Calculated properties

compound; symmetry; theory; remark; net magnetic moment μ [μB/atom]; measured
KFe2OF5; P4/mmm; r2SCAN+U; -; 0.0; -
triclinic CrVF8; P1; r2SCAN+U+rVV10; -; 0.0; -
HfW2O6; P-31m; r2SCAN; -; 0.0; -
monoclinic GeSi2Te5; P21/c; HSE06+D3; -; 0.0; -
K5Ag6TbCu2F32; P2; HSE06; 4f moments left out; 0.0; -
cubic TaRu3B; Pm-3m; r2SCAN; -; 0.0; -
InAlO3; Pnma; HSE06; -; 0.0; -
FeSeF7; P21; r2SCAN+U+rVV10; -; 0.0; -
orthorhombic Mn2RhCu4; Cmmm; r2SCAN; -; 0.0; -
tetragonal Fe3CoAl4; I4/mmm; r2SCAN; the magnetic order is undecided; 0.4; -
monoclinic LaTi3O6; Cc; r2SCAN+U; the magnetic order is undecided; 0.0; -
monoclinic K6Ag6BrF23; Cm; r2SCAN; -; 0.0; -
tetragonal AgCuGa2Se4; I-4; r2SCAN; -; 0.0; -
trigonal Ba2CaRuSb3; P3m1; r2SCAN; -; 0.0; -
trigonal CrCoGa; P-3m1; r2SCAN; -; 0.1; -
monoclinic CuAl2PN4; Pc; r2SCAN; -; 0.0; -
GaV4S8; F-43m; PBEsol; -; 0.0; saturation moment per atom 0.062 μB
tetragonal Tm2Cr2O7; I41/a; r2SCAN+U; 4f moments left out; 0.4; -
triclinic Bi4IrO9; P1; r2SCAN; -; 0.0; -
Ta2S5; C2/m; rev-vdW-DF2; -; 0.0; -
orthorhombic FrMoO3F; Cmm2; r2SCAN+rVV10; -; 0.0; -
trigonal Cr5Sn; P-3m1; PBEsol; -; 0.3; -
orthorhombic NiCuAuSe; Immm; r2SCAN+rVV10; -; 0.0; -
Hf2CuSi3; P63/mmc; r2SCAN; -; 0.0; -